Simulation summary

DFT-r2SCAN predicts that the (100) MgPt₅Al₂ surface [I4/mmm] (t_film = 10.0 Å) has a surface energy γ of 1.8 J/m^2.
PET-OMat-S (machine-learned potential) predicts that the (100) Fe3C-type Pt₃Si surface (t_film = 5.5 Å) has a surface energy γ of 1.5 J/m^2.
DFT-HSE06 predicts that the (110) surface of Ti4MnRh3 [P4/mmm] (6.3 Å film) (remark: doubtful: it includes the strain energy of another functional's geometry) has a surface energy γ of 2.3 J/m^2.
DFT-HSE06 predicts that the (100) surface of Zr2Al3 [Fdd2] (4.8 Å film) (remark: doubtful: it includes the strain energy of another functional's geometry) has a surface energy γ of 1.9 J/m^2.
DFT-r2SCAN predicts that the (110) VPtGa surface [I4mm] (t_film = 3.9 Å) has a surface energy γ of 1.8 J/m^2.
r²SCAN+SOC predicts that the (010) ZrTi₃N₂ surface [Amm2] (t_film = 3.5 Å) has a surface energy γ of 2.3 J/m^2.
r²SCAN+rVV10 predicts that the (001) Ni₂Cu surface [C2/c] (t_film = 6.1 Å) (remark: doubtful: it includes the strain energy of another functional's geometry) has a surface energy γ of 2.2 J/m^2.
MACE-MPA-0 (machine-learned potential) gives the (100) HfPTe surface [Immm] (t_film = 10.8 Å) a surface energy γ of 0.9 J/m^2.